First-principles data

α-AlF3, temperature: 300; DFT-PBEsol; largest eigenvalue of the κl tensor at 300 K (Peierls–Boltzmann equation, DFT-PBEsol): 19.73 W/mK; average lattice thermal conductivity of the isotopically pure crystal at 300 K (BTE, PBEsol): 16.74 W/mK; 4ph share of the total scattering rate of heat-carrying phonons in a PBEsol phonon BTE calculation at 300 K: 8.2 %; thermal-conductivity-weighted median phonon mean free path Λ50 at 300 K (Boltzmann transport, PBEsol): 9.5 nm; lattice thermal conductivity along the a axis at 300 K from the Boltzmann transport equation with the PBEsol functional: 15.24 W/mK; κph,b (300 K, PBEsol BTE): 15.24 W/mK [observed: AlF3 (phase not stated): thermal conductivity = 0.31 W/(m K) (cross-plane, 0.194-0.544 um film on sapphire)]
Ba3Ta2Nb4Si4O26 in Cm; DFT (r2SCAN); magnetic moment: 0.00 Bohr magnetons per atom
CaMg2(PO4)2 in P-3; DFT (r2SCAN); shear modulus G: 33 GPa; E-modulus: 87 GPa
Sn2TeS in Pmn21, temperature: 300; r2SCAN+rVV10; c-axis lattice thermal conductivity at 300 K from the Boltzmann transport equation with r2SCAN: 1.03 W/mK
PtS2 in R-3m; r2SCAN+D4; formation energy from the elements: -0.44 eV/atom [observed: PtS2 (P-3m1): formation enthalpy = -108.8 kJ/mol]
BaBe8As2P4 in I-4m2, (107) surface; r2SCAN+rVV10; surface energy: 0.74 J m⁻²
CaTm5MgS8 in Immm; r2SCAN, for the best-conducting or the mean polarisation; ħω_p of the lowest plasmon (most conductive polarisation or polarisation average): 1.86 eV
RhGa6 in C2/c, (11-1) surface; DFT (r2SCAN); electron work function: 4.26 eV
K2CuVSe2S2 in C2/c; DFT (r2SCAN); average volume per atom: 26.3 Å³/atom
Tl2Bi in P-3m1; DFT-PBEsol; bulk modulus B: 39 GPa
K2MgV2O7 in P-421m, temperature: 300; Boltzmann equation in PET-MAD, on a structure that the potential relaxed and DFT didn't; MLIP-BTE fraction of phonon thermal conductivity arising from intermode tunneling at 300 K: 45.13 %; MLIP-BTE ratio of four-phonon to total scattering for heat-conducting modes at T = 300 K: 20.4 %; thermal-conductivity-weighted median phonon mean free path at 300 K from the BTE with a machine-learning interatomic potential: 1.9 nm; phonon thermal conductivity along a at 300 K from the BTE with MLIP force constants: 1.26 W/mK; MLIP-BTE κl ∥ b at 300 K: 1.26 W/mK; c-axis κ_lat at 300 K from Boltzmann transport with a machine-learned force field: 0.56 W/mK
Cs4MnO4 in C2, temperature: 300; Boltzmann equation in PET-OMat, on a structure that the potential relaxed and DFT didn't; phonon ⟨Γ/ω⟩ at 300 K (MLIP, BTE): 17.90 %
Ag6Sn7Ge3P12 in R3; DFT (r2SCAN); shear modulus G: 33 GPa; E-modulus: 84 GPa
Mg2FeIrO6 in R3; DFT (r2SCAN); density: 6.37 g/cm^3; energy above the lowest-energy combination of other phases: 61 meV per atom; cohesive energy Ec: 5.09 eV/atom; total DOS at the Fermi energy: 0.14 per eV per atom
V2BeSi3 in C2221, (101) surface; DFT (r2SCAN); surface energy: 2.12 J m⁻²
AgZn2Ga in P-6m2; r2SCAN+rVV10; magnetic moment: 0.00 Bohr magnetons per atom
Li4YZnP3 in R3m; r2SCAN+rVV10; calculated VBM–CBM gap: 0.80 eV
Nd3Bi2O2 in I4/mmm, (101) surface; r2SCAN+rVV10; electron work function: 3.00 eV
LiBAs in P-3m1; DFT (r2SCAN); density: 3.69 g/cm^3; energy above the lowest-energy combination of other phases: 322 meV per atom; cohesive energy Ec: 3.68 eV/atom
Zn4MoO5 in P42/mmc; r2SCAN+U; magnetic moment: 0.00 Bohr magnetons per atom
NaGa3(N3)N3 in Pmn21; hybrid DFT (HSE06); calculated VBM–CBM gap: 3.31 eV
NaGaBiSb3 in Pnma; r2SCAN+rVV10; density: 6.03 g/cm^3; cohesive energy Ec: 2.73 eV/atom
Pd5Ag3Au4 in Pmm2; the Boltzmann equation for a metal (r2SCAN, scaled by Ziman's formula, with PBEsol's spin-orbit correction); phonon-limited resistivity at 77 K from the Ziman formula (r2SCAN, including any spin-orbit correction): 0.74 μΩ cm
Zr3Be2Ge2 in Immm; DFT (r2SCAN); formation energy from the elements: -0.75 eV/atom